crystal	space group	system	functional	remark	result
monoclinic NiSbTe<sub>4</sub>	P2/m, #10	-	SCAN	-	calculated band gap 0.00 eV
monoclinic Ag<sub>5</sub>CuGe<sub>2</sub>	Pm, #6	in the unit cell of Ag<sub>5</sub>CuSn<sub>2</sub>	DFT (PBEsol)	doubtful: the k-mesh, or the interpolation on it, may be too coarse	density of states within about 0.2 eV of the Fermi level 0.282 states/eV per atom
trigonal Pt<sub>2</sub>Re<sub>2</sub>SeTe<sub>7</sub>	P3m1, #156	-	rVV10	-	density of states within about 0.4 eV of the Fermi level 0.648 states/eV per atom
Ag2CoSnS4	Fmm2	-	HSEsol	-	largest spin moment on one atom 2.408 μB